Simulation summary

| Compound | Space group | Case | Theory | Remark | Result |
|---|---|---|---|---|---|
| 4H-SiC | - | Si–H complex (Si_{C}–H_{i}), on the quasi-cubic site of C, net spin 0 μB at charge +1 and 1 μB at charge 0, in a metastable form at charge 0 | DFT-HSE06 | one charge is never the lowest (negative U); such values missed their lab check | Franck–Condon relaxation energy in charge state +1 after a vertical transition from charge state 0 0.74 eV; Huang–Rhys factor on the q = +1 potential energy surface, starting from the q = 0 structure 8.2; effective vibrational energy ħΩ of the charge +1 state along the +1/0 configuration coordinate 87 meV; Franck–Condon relaxation energy in charge state 0 after a vertical transition from charge state +1 0.55 eV; Huang–Rhys factor on the q = 0 potential energy surface, starting from the q = +1 structure 8.0; effective vibrational energy ħΩ of the charge 0 state along the +1/0 configuration coordinate 64 meV |
| wurtzite AlN | P63mc, #186 | Sb dopant on a N site (SbN), net spin 3 μB at charge +3 and 2 μB at charge +2 | DFT-r2SCAN | the spin is unsure; such values missed their lab check | Franck–Condon relaxation energy in charge state +3 after a vertical transition from charge state +2 0.59 eV; Huang–Rhys factor on the q = +3 potential energy surface, starting from the q = +2 structure 12; effective vibrational energy ħΩ of the charge +3 state along the +3/+2 configuration coordinate 40 meV; Franck–Condon relaxation energy in charge state +2 after a vertical transition from charge state +3 0.65 eV; Huang–Rhys factor on the q = +2 potential energy surface, starting from the q = +3 structure 12; effective vibrational energy ħΩ of the charge +2 state along the +3/+2 configuration coordinate 44 meV |
| bixbyite In2O3 | - | C dopant on an O site (CO), net spin 1 μB at charge +5 and 0 μB at charge +4, in a metastable form at charge +4 | HISS | it has rearranged away from the named sites; one charge is never the lowest (negative U); the same atoms are lower as another defect; an unsure charge correction; from an extrapolated curve; such values missed their lab check | Franck–Condon relaxation energy in charge state +4 after a vertical transition from charge state +5 0.64 eV; Huang–Rhys factor on the q = +4 potential energy surface, starting from the q = +5 structure 28 |
| corundum (Al2O3) | - | As dopant on an Al site (AsAl), net spin 0 μB at charge -2 and 1 μB at charge -3 | HISS | one charge is never the lowest (negative U); such values missed their lab check | Franck–Condon relaxation energy in charge state -2 after a vertical transition from charge state -3 2.15 eV; Huang–Rhys factor on the q = -2 potential energy surface, starting from the q = -3 structure 48; effective vibrational energy ħΩ of the charge -2 state along the -2/-3 configuration coordinate 39 meV; Franck–Condon relaxation energy in charge state -3 after a vertical transition from charge state -2 2.26 eV; Huang–Rhys factor on the q = -3 potential energy surface, starting from the q = -2 structure 53; effective vibrational energy ħΩ of the charge -3 state along the -2/-3 configuration coordinate 38 meV |